At the DFT-r2SCAN level, Cr2NiPd8 (C2/m) shows an atomic volume of 14.5 A^3/atom. According to r2SCAN+U, CuRuO4 (P2_1/c, #14) has an atomic volume of 10.4 A^3/atom. At the r2SCAN+rVV10 level, BiAuS2 (P1, #1) shows an atomic volume of 25.9 A^3/atom. At the DFT-r2SCAN level, ordered AgIn0.5Al0.5 (Pmm2, #25) shows an atomic volume of 18.5 A^3/atom. According to DFT-r2SCAN, LaRhGa2Si (Imm2, #44) has an atomic volume of 18.6 A^3/atom. At the DFT-r2SCAN level, HfNbMo (Imma, #74) shows an atomic volume of 18.8 A^3/atom. At the DFT-r2SCAN level, FrTlF2 (C2/m, #12) shows an atomic volume of 26.5 A^3/atom. According to DFT-r2SCAN, KSnF5 (C2/c, #15) has an atomic volume of 19.2 A^3/atom. At the DFT-r2SCAN level, RhPd2Al4 (Cmmm, #65) shows an atomic volume of 15.2 A^3/atom. At the DFT-r2SCAN level, CuAsTeO6 (P-31c) shows an atomic volume of 11.3 A^3/atom. At the DFT-r2SCAN level, Sr2MgIn (Fm-3m, #225) shows an atomic volume of 34.5 A^3/atom. At the r2SCAN+rVV10 level, (NH4)4(HTeOF3)(HTeSO5F3)(SO4) (P1, #1) shows an atomic volume of 9.7 A^3/atom. According to DFT-r2SCAN, PtCd2Ga (P6_3/mmc, #194) has an atomic volume of 18.5 A^3/atom. According to DFT-r2SCAN, Ba2TaNb4O9 (P4/mmm, #123) has an atomic volume of 13.4 A^3/atom. According to r2SCAN+rVV10, Rb2AsHCl6 (Cm, #8) has an atomic volume of 26.1 A^3/atom. At the DFT-r2SCAN level, Ba3SrAm2Ir2O12 (P-4) shows an atomic volume of 14.7 A^3/atom. According to DFT-r2SCAN, YPd2Ag (P4/mmm) has an atomic volume of 17.9 A^3/atom. At the r2SCAN+U level, Na3CoCl6 (P-1) shows an atomic volume of 24.1 A^3/atom. According to r2SCAN+U, YNiNpO6 (P-31c, #163) has an atomic volume of 13.1 A^3/atom. At the r2SCAN+U level, CuZnSnO4 (Imma) shows an atomic volume of 11.5 A^3/atom. According to DFT-r2SCAN, Ba3GaSb2O9 (P-3m1, #164) has an atomic volume of 13.8 A^3/atom. At the DFT-r2SCAN level, YbNi4Cd (F-43m, #216) shows an atomic volume of 13.9 A^3/atom. At the DFT-r2SCAN level, CaCo4Sn6 (I-42m, #121) shows an atomic volume of 18.8 A^3/atom. At the DFT-r2SCAN level, LiBa2CuH6 (Fm-3m) shows an atomic volume of 12.4 A^3/atom.